Calculated properties

* PtPdSi4 [#123], external pressure of 15 GPa: r2SCAN change in volume -8.001 %
* MgCd4Se2Te3 [R3m], at 2 GPa: HSE06 change in volume -4.197 %
* AgTlI2 [#140], external pressure of 3 GPa: HSE06 change in volume -11.78 %
* B2AsN [#115], external pressure of 2 GPa: r2SCAN change in volume -0.958 %
* Sr2TiRuO6 [#87], external pressure of 5 GPa: r2SCAN change in volume -2.471 %
* AuGaO2 [R-3m], at 15 GPa: HSE06 change in volume -7.149 %
* B2PAs [#115], external pressure of 4 GPa: r2SCAN change in volume -2.413 %
* rhombohedral lanthanum gallium oxide, external pressure of 5 GPa: r2SCAN change in volume -2.482 %